First-principles data

An O atom (bonded to 2 In and 2 Ga; 3.75 Å from the defect) at interstitial H (charge +1; as a hydroxyl; nearest metals In at 2.5 Å, In at 2.7 Å, Ga at 2.7 Å, In at 2.7 Å and In at 2.9 Å) in amorphous In-Ga-O with In:Ga = 2:1 was studied in r2SCAN (remark: such values missed their lab check; a learned potential made the glass), where its ¹⁷O quadrupolar coupling constant C_Q equals 1.48 MHz and its EFG asymmetry parameter η equals 0.33. An O atom (neighbours Ga at 1.83 Å (which has 4 O), Ga at 1.90 Å (3 O), Zn at 2.09 Å (4 O); 2.79 Å from the defect) at interstitial H (charge -1; as H on metal; nearest metals Ga at 1.6 Å, Ga at 2.7 Å, Zn at 3.0 Å, Zn at 3.0 Å and Ga at 3.1 Å) in amorphous Ga-Zn oxide (Ga:Zn = 2:1) was studied in HSE06 on r2SCAN geometries (remark: such values missed their lab check; a learned potential made the glass; usually not the lowest form at this charge), where its ¹⁷O quadrupolar coupling constant C_Q equals 5.48 MHz and its EFG asymmetry parameter η equals 0.76.